Calculated properties

* monoclinic ordered Hg0.4Zn0.6S0.4Se0.6 [Cm, no. 8], neutral V_Hg defect (next to 1 S and 3 Se), 30-atom simulation cell, with respect to the elemental phases: r2SCAN (remark: doubtful: it includes the strain energy of another functional's geometry) formation energy 1.38 eV
* trigonal GeBiSb3Te7 [P3m1, no. 156], neutral V_Sb defect (site 2 of 3), 36-atom supercell: r2SCAN+rVV10 (remark: doubtful: the moment doesn't fit the electron count, so bands are partly filled on this k-mesh) net magnetic moment of the simulation cell (spin only) 0.511 μ_B, largest local magnetic moment (spin contribution) 0.031 μ_B
* monoclinic Pb3SnO4 [Pm, no. 6], nanosheet, number of layers: 1: PBE+D3(BJ) (remark: doubtful) CBM depth below vacuum 2.62 eV
* orthorhombic ordered Ga0.5Al0.5N [Pmc2_1, no. 26], (010) surface, 5.5 Å thick: r2SCAN (remark: doubtful: it includes the strain energy of another functional's geometry) surface energy 1.72 J/m^2
* 3R-indium monoselenide, As_Se defect (site 1 of 2), 1/14 substitution: PBE+D3(BJ) substitutional energy 1.49 eV
* trigonal ordered In0.5Al0.5N [P3m1, no. 156], neutral V_N defect (site 5 of 6), 36-atom supercell: PBEsol (remark: doubtful) net magnetic moment of the simulation cell (spin only) 0.124 μ_B, largest local magnetic moment (spin contribution) 0.006 μ_B
* rhombohedral IrCo [R-3m, no. 166], (11-20) surface, 6.5 Å thick: LDA spin polarization P close to the Fermi level -8.02 %, largest local magnetic moment (spin contribution) 1.494 μ_B
* rhombohedral indium monotelluride [R3m, no. 160], nanosheet, number of layers: 1: PBE+D3(BJ) CBM depth below vacuum 3.86 eV
* titanium aluminide, (110) surface slab, ≈10-Å-thick layer, film plane {100} in the underlying cubic frame, outermost Al exchanged for Ge: WC density of electronic states g(E) within roughly 0.2 eV on either side of the Fermi level 0.806 states/eV per atom
* orthorhombic PdNi3 [Pmmm, no. 47]: MEAM (force field) lowest ω_opt(Γ) (< 0 if imaginary) 136.5 cm⁻¹
* monoclinic Zn6SeTe5 [C2, no. 5], (100) surface, 6.4 Å thick: SevenNet-0+D3(BJ) (machine-learned potential) surface energy 0.43 J/m^2
* monoclinic RbCd4As3 [C2/m, no. 12]: PBEsol lattice constant a 7.747 angstrom, b-axis lattice constant 4.475 angstrom, cell parameter along the c axis 12.50 angstrom, volumetric mass density 5.953 g/cm3, mean nearest-neighbor separation 2.775 angstrom, mean Rb–neighbor distance (12 nearest neighbors) 3.712 angstrom
* magnesium germanide, (111) surface slab, thickness ~11 Å, Sn replacing the outermost Mg atoms: PBE density of electronic states g(E) within roughly 0.2 eV on either side of the Fermi level 0.189 states/eV per atom
* trigonal ordered Zn0.5Hg0.5S0.5Te0.5 [P3m1, no. 156], (11-20) surface, 4.3 Å thick: PBE surface energy 0.11 J/m^2
* tetragonal Zr2CN [P4/mmm, no. 123], neutral V_N defect, 32-atom supercell: PBE density of electronic states g(E) within roughly 0.4 eV on either side of the Fermi level 0.251 states/eV per atom
* monoclinic ordered YSc1.5In0.5N3 [Pm, no. 6], neutral V_N defect (site 6 of 6), 36-atom supercell: LDA (remark: doubtful) net magnetic moment of the simulation cell (spin only) 0.000 μ_B, largest local magnetic moment (spin contribution) 0.000 μ_B